We ran r2SCAN on a neutral Ta vacancy (site 2 of 2) in TiTa2NbC4 (space group R3m) (32-atom cell) and found that its density of states within about 0.4 eV of the Fermi level is 0.253 states/eV per atom. We ran PBE on nickel-site cobalt (site 3 of 3) in Ni5Te8 (space group P-3m1, trigonal) (site fraction 1/10) and found that its density of states within about 0.4 eV of the Fermi level is 0.597 states/eV per atom. When ZrTiSi4 (space group P2_1/m, monoclinic) is calculated with PBEsol, the density of states within about 0.4 eV of the Fermi level is 0.285 states/eV per atom. We ran WC on Ti2HfVGe4Si4 (space group C222) and found that its density of states within about 0.4 eV of the Fermi level is 0.321 states/eV per atom. When O substituting for N (site 3 of 3) in Ta2Nb3N5 (space group P-6m2) (6.67% O) is calculated with r2SCAN, the density of states within about 0.4 eV of the Fermi level is 0.084 states/eV per atom. When P substituting for S (next to 3 Re) in MoRe3S4Te4 (space group R3m) (1 in 8) is calculated with PBE (remark: doubtful), the density of states within about 0.4 eV of the Fermi level is 0.350 states/eV per atom. We ran PBEsol on barium-site hafnium in BaMg2Zn2Si3 (space group P-4m2, tetragonal) (site fraction 1/4) and found that its density of states within about 0.4 eV of the Fermi level is 0.271 states/eV per atom. When a neutral missing gallium atom (site 2 of 4) in Ga4Al2N5P (space group P3m1, trigonal) (simulation box of 36 atoms) is calculated with r2SCAN, the density of states within about 0.4 eV of the Fermi level is 0.164 states/eV per atom.